Computed values

gaseous Si(O)H(OH) (name: hydrido(hydroxo)oxosilicon) was studied in CCSD(T)//ωB97X-D3(BJ) (remark: not checked against measurements), where its VIE equals 11.12 eV, its first adiabatic ionization energy equals 10.59 eV, its adiabatic electron affinity EA_ad equals 0.52 eV and its E(neutral) − E(anion) at the anion's equilibrium geometry equals 1.55 eV.

Within CCSD(T)//ωB97X-D3(BJ), gaseous ZrO(OH)2 (name: dihydroxooxozirconium) (remark: not checked against measurements) is found to have a VIE of 10.67 eV, a first adiabatic ionization energy of 9.56 eV, an electron affinity at the fixed neutral geometry of 0.95 eV, an adiabatic electron affinity EA_ad of 1.16 eV and an E(neutral) − E(anion) at the anion's equilibrium geometry of 1.25 eV.

Within CCSD(T)//ωB97X-D3(BJ), gaseous MoOS2 (name: oxodisulfidomolybdenum) (remark: not checked against measurements; spin-contaminated) is found to have a VIE of 9.35 eV.

gaseous WCl(NH2) (name: amidochlorotungsten) was studied in r²SCAN-D4//ωB97X-D3(BJ) (remark: not checked against measurements; a ground state's spin is unsure), where its VIE equals 7.77 eV, its first adiabatic ionization energy equals 7.20 eV, its electron affinity at the fixed neutral geometry equals 0.82 eV and its adiabatic electron affinity EA_ad equals 0.93 eV.

gaseous WO2F (name: fluorodioxotungsten) was studied in B2GP-PLYP-D3(BJ)//ωB97X-D3(BJ) (remark: not checked against measurements), where its VIE equals 10.12 eV, its first adiabatic ionization energy equals 9.58 eV, its electron affinity at the fixed neutral geometry equals 2.30 eV, its adiabatic electron affinity EA_ad equals 2.49 eV and its E(neutral) − E(anion) at the anion's equilibrium geometry equals 2.60 eV.

gaseous Se(SiMe3)F (name: fluoro(trimethylsilyl)selenium) was studied in CCSD(T)//ωB97X-D3(BJ) (remark: not checked against measurements), where its VIE equals 8.90 eV, its first adiabatic ionization energy equals 8.58 eV, its electron affinity at the fixed neutral geometry equals 0.11 eV, its adiabatic electron affinity including structural rearrangement of the anion equals 2.07 eV and its VDE of the anion after isomerisation equals 3.81 eV.

Within PBE0-D3(BJ)//ωB97X-D3(BJ), gaseous SFCl (name: chlorofluorosulfur) (remark: not checked against measurements) is found to have a VIE of 9.73 eV and an E(neutral) − E(anion) at the anion's equilibrium geometry of 3.49 eV.

gaseous CoCp(OH2) (name: aqua(cyclopentadienyl)cobalt) was studied in PBE0-D3(BJ)//ωB97X-D3(BJ) (remark: not checked against measurements), where its VIE equals 5.92 eV, its first adiabatic ionization energy equals 5.78 eV, its electron affinity at the fixed neutral geometry equals 0.27 eV, its adiabatic electron affinity including structural rearrangement of the anion equals 1.27 eV and its VDE of the anion after isomerisation equals 1.32 eV.

gaseous MgH(vinyl) (name: hydrido(vinyl)magnesium) was studied in PBE0-D3(BJ)//ωB97X-D3(BJ) (remark: not checked against measurements), where its VIE equals 8.98 eV, its first adiabatic ionization energy equals 8.43 eV, its adiabatic electron affinity EA_ad equals 0.30 eV and its E(neutral) − E(anion) at the anion's equilibrium geometry equals 0.78 eV.

gaseous CH2=NH (name: methanimine) was studied in ωB97M-V//ωB97X-D3(BJ), where its VIE equals 10.67 eV and its first adiabatic ionization energy equals 9.81 eV.

Within r²SCAN-D4//ωB97X-D3(BJ), gaseous RuCl2Br (name: bromodichlororuthenium) (remark: not checked against measurements) is found to have a VIE of 9.16 eV, an electron affinity at the fixed neutral geometry of 2.74 eV, an adiabatic electron affinity EA_ad of 3.37 eV and an E(neutral) − E(anion) at the anion's equilibrium geometry of 3.79 eV.

gaseous La(OH)2 (name: dihydroxolanthanum) was studied in CCSD(T)//ωB97X-D3(BJ) (remark: not checked against measurements), where its VIE equals 5.10 eV, its first adiabatic ionization energy equals 4.97 eV, its electron affinity at the fixed neutral geometry equals 0.76 eV, its adiabatic electron affinity EA_ad equals 0.76 eV and its E(neutral) − E(anion) at the anion's equilibrium geometry equals 0.81 eV.

Within ωB97M-V//ωB97X-D3(BJ), gaseous Sc(MeCp)3 (name: tris(methylcyclopentadienyl)scandium) (remark: not checked against measurements) is found to have a VIE of 6.77 eV, a first adiabatic ionization energy of 6.62 eV, an electron affinity at the fixed neutral geometry of 0.27 eV, an adiabatic electron affinity EA_ad of 0.57 eV and an E(neutral) − E(anion) at the anion's equilibrium geometry of 0.59 eV.

Within PBE0-D3(BJ)//ωB97X-D3(BJ), gaseous Os(OH) (name: hydroxoosmium) (remark: not checked against measurements; includes a large, rough spin-orbit shift) is found to have a VIE of 8.31 eV.

gaseous PdF4 (name: palladium tetrafluoride) was studied in r²SCAN-D4//ωB97X-D3(BJ) (remark: not checked against measurements; the double hybrid and the other functionals disagree), where its VIE equals 12.38 eV.

gaseous Si(CF3)Cl (name: chloro(trifluoromethyl)silicon) was studied in ωB97M-V//ωB97X-D3(BJ) (remark: not checked against measurements), where its VIE equals 10.00 eV, its first adiabatic ionization energy equals 9.52 eV, its electron affinity at the fixed neutral geometry equals 1.40 eV and its E(neutral) − E(anion) at the anion's equilibrium geometry equals 1.84 eV.

gaseous GeH2(OMe) (name: dihydrido(methoxo)germanium) was studied in r²SCAN-D4//ωB97X-D3(BJ) (remark: not checked against measurements), where its VIE equals 8.30 eV, its first adiabatic ionization energy equals 7.39 eV, its electron affinity at the fixed neutral geometry equals 0.94 eV, its adiabatic electron affinity EA_ad equals 1.75 eV and its E(neutral) − E(anion) at the anion's equilibrium geometry equals 2.46 eV.

gaseous Rh(C4H6) (name: (butadiene)rhodium) was studied in CCSD(T)//ωB97X-D3(BJ) (remark: not checked against measurements), where its VIE equals 6.35 eV, its first adiabatic ionization energy equals 6.12 eV and its electron affinity at the fixed neutral geometry equals 0.48 eV.

Within CCSD(T)//ωB97X-D3(BJ), gaseous RhH2F (name: fluorodihydridorhodium) (remark: not checked against measurements; a species has a lower, rearranged form) is found to have a VIE of 10.03 eV, an electron affinity at the fixed neutral geometry of 1.05 eV and an adiabatic electron affinity EA_ad of 2.26 eV.

Within CCSD(T)//ωB97X-D3(BJ), gaseous W(OH) (name: hydroxotungsten) (remark: not checked against measurements; a ground state's spin is unsure) is found to have a VIE of 7.47 eV, a first adiabatic ionization energy of 7.43 eV, an electron affinity at the fixed neutral geometry of 0.76 eV and an adiabatic electron affinity EA_ad of 0.91 eV.

Within ωB97M-V//ωB97X-D3(BJ), gaseous PtMe3(OH) (name: hydroxotrimethylplatinum) (remark: not checked against measurements) is found to have a VIE of 8.78 eV, an adiabatic ionization potential with rearrangement of the cation of 7.73 eV, an electron affinity at the fixed neutral geometry of 0.34 eV, an adiabatic electron affinity (anion is a weakly bound complex of fragments) of 1.87 eV and a vertical electron detachment energy of the weakly bound anionic fragment complex of 2.69 eV.

gaseous FeOF (name: fluorooxoiron) was studied in B2GP-PLYP-D3(BJ)//ωB97X-D3(BJ) (remark: not checked against measurements; a ground state's spin is unsure), where its VIE equals 11.57 eV, its electron affinity at the fixed neutral geometry equals 2.20 eV and its adiabatic electron affinity EA_ad equals 2.26 eV.

gaseous IrS3 (name: iridium trisulfide) was studied in r²SCAN-D4//ωB97X-D3(BJ) (remark: not checked against measurements; the double hybrid and the other functionals disagree), where its VIE equals 8.70 eV.

Within B2GP-PLYP-D3(BJ)//ωB97X-D3(BJ), gaseous TaCl5(py) (name: pentachloro(pyridine)tantalum) (remark: not checked against measurements) is found to have a VIE of 10.46 eV, a first adiabatic ionization energy of 9.42 eV, an electron affinity at the fixed neutral geometry of 1.79 eV, an adiabatic electron affinity EA_ad of 2.08 eV and an E(neutral) − E(anion) at the anion's equilibrium geometry of 2.30 eV.